a-InGaZnO$_4$ at a low density of 5.53 g/cm³, Ga atom (bonded to 4 O; 3.01 Å from the defect) at interstitial H (charge -1; as a hydroxyl; nearest metals Ga at 2.3 Å, Ga at 2.4 Å, Ga at 3.0 Å, Ga at 3.0 Å and Ga at 3.1 Å); HSE06 on r²SCAN geometries (remark: such values missed their lab check; a learned potential made the glass; metals trap two of the electrons, and in HSE06 such forms are almost never as stable as charge +1; includes a lasting rearrangement of the glass); gallium-71 quadrupolar coupling C_Q: -14.6 MHz